chromium(III) sulphate in #148; r²SCAN+U; gap slope with pressure 52.5 meV/GPa; theoretical gap slope with log volume -3.35 eV; theoretical least direct gap slope with log volume -3.37 eV; log moment slope with log volume 0.01; hydrostatic bulk modulus 63.8 GPa
Fe<sub>2</sub>Pt<sub>3</sub>Ag in #123; r2SCAN; permittivity at 633 nm (ε1) -5.3; permittivity at 633 nm (ε2) 26
CuTaF<sub>6</sub> in #148; r2SCAN; electrons per atom (filled shells, Cu 3d) 9.8; band centre from the valence band top (filled shells, Cu 3d) -0.44 eV; electrons per atom (filled shells, Ta 5d) 2.1; band centre from the valence band top (filled shells, Ta 5d) -8.37 eV; electrons per atom (filled shells, F 2p) 5.5; band centre from the valence band top (filled shells, F 2p) -7.06 eV
La4BiSb2As in P2/m; r²SCAN+rVV10; sunlight absorbed by an opaque piece 62 %; daylight through a 10 nm film 42 %; width of hyperbolic range 0.00 eV; mean interband ε2 from 800 to 2500 nm 11